crystal & symmetry & method & total magnetic moment per atom [μB/atom] \\
\hline
BaGe(BO$_{3}$)$_{2}$ & R$\bar{3}$ & PBE & 0.0 \\
K6BeSi8 & Pa-3 & r²SCAN & 0.0 \\
Ti$_{2}$NiP$_{2}$ & Pmn2$_{1}$ & PBEsol & 0.0 \\
Sr(N3)2 & I422 & r²SCAN & 0.0 \\